HSE predicts that α-Pb$_3$V$_2$O$_8$ in C2 has a calculated band gap E$_g$ of 4.08 eV.

HSE gives triclinic CaLa$_8$Sc$_7$O$_{24}$ in P$\bar{1}$ (remark: the magnetic order is undecided) a largest atomic magnetic moment of 0.31 μB and a μ$_{0M}$ of 0.02 T.